DFT results

## CsAl3(Se2O5)3(SeO3)2 [P-62c]
r²SCAN results
electron density of states mass: 5.3 m_e
effective density of conduction states at 300 K: 3.1e+20 per cm³
distance to the next conduction band: 0.00 eV
hole mass: 6.3 m_e
hole density of states mass: 4.3 m_e
effective density of valence states at 300 K: 2.2e+20 per cm³

## F6IrRa [R-3, #148]
r²SCAN results
mean Bader basin volume (Ra): 26.5 Å³
mean Bader basin volume (Ir): 12.1 Å³
mean Bader basin volume (F): 13.7 Å³

## C5Nb5Ti [C2/m, #12]
r²SCAN results
colour CIELAB (L*): 77
colour CIELAB (a*): -2
colour CIELAB (b*): 5
colour CIELAB (C*): 5

## CrLa2O5 [Pnma, #62]
r2SCAN+U shifted to the HSE06 gap results
onset of direct absorption at 1 per μm: 3.26 eV
computed onset above band gap: 0.08 eV
onset of direct absorption at 10 per μm: 4.25 eV
direct absorption at 589 nm: 0.00 per μm
efficiency of an ideal solar cell 0.5 μm thick by direct absorption: 1.7 %